DFT results

We ran rev-vdW-DF2 on the reaction Al(C2H5)2(EtCp)* → Al(C2H5)(EtCp)* + C2H5* on Al-terminated NiAl(100) and found that its Al-C separation at the saddle point for the dissociating bond is 3.56 Å, its TS imaginary mode frequency with a frozen slab (absolute value) is 91 cm^-1 and its ZPE(TS) − ZPE(reactant state) is -0.04 eV.